| Crystal | Space group | System | Functional | Remark | Total magnetic moment per atom [μB/atom] | measured |
|---|---|---|---|---|---|---|
| SbFeO3 | R3c | +1.5% shear strain between [11-20] and [0001] | PBEsol | - | 0.00 | - |
| Sr2TiRuO6 | I4/m | - | WC | - | 0.00 | - |
| Fe3Co2Pt | #74 | +1% (001) biaxial strain, out-of-plane dimension fixed | PBE | - | 2.05 | - |
| TiReSe4 | P-6m2 | - | PBE | - | 0.09 | - |
| Nb3Co3Ge2Si | #174 | - | PBE | doubtful | 0.08 | - |
| V4S7Se | #160 | - | PBE | doubtful | 0.25 | - |
| Ge2VSbTe5 | #156 | under biaxial strain of -1.6% in the (0001) plane | LDA | - | 0.23 | - |
| FeIrPt2 | Fm-3m | - | PBE | - | 0.80 | - |
| L12-ordered CoNi3 | - | - | MS2 | - | 1.00 | Co0.25Ni0.75 (alloy, Fm-3m): saturation moment per atom = 0.89 μB |
| TiCo2Al2 | I4/mmm | +1% biaxial strain in the (001) plane | PBE | - | 0.51 | - |
| AgIrCo2 | #123 | - | PBEsol | - | 1.13 | - |
| FeIn2S4 | Fd-3m | - | PBEsol | - | 0.57 | - |
| TaVS5 | #107 | keeping the TaNbS5 lattice | PBE | - | 0.10 | - |
| FeCo2Sn3 | #65 | - | PBEsol | - | 0.27 | - |
| FeCoO2 | #123 | under biaxial strain of -1.5% in the (001) plane | PBEsol | not the ground state | 1.72 | - |
| Fe3Pt2Ni3 | #99 | under uniaxial strain of -1.5% in the [110] direction | PBEsol | - | 1.37 | - |
| WVS2Se2 | #156 | - | PBE+D3(BJ) | - | 0.13 | - |
| Nb2MoVO8 | Pm | -1% uniaxial strain along [100] | PBEsol | - | 0.14 | - |
| MnFeCo6 | P4/mmm | - | MS2 | - | 1.94 | - |
| lead nickel tungstate (Pb2NiWO6) | #225 | - | LAK | - | 0.20 | - |
| BaMnAu2 | #123 | under biaxial strain of +0.5% in the (110) plane | PBE | - | 1.06 | - |
| Sr3CaNi2O6 | #8 | - | PBE+U | - | 0.00 | - |
| CoCr3O7 | #148 | - | r2SCAN | - | 0.27 | - |
| NaFeNb2O6 | #123 | pressurized to 10 GPa | LDA+U | - | 0.37 | - |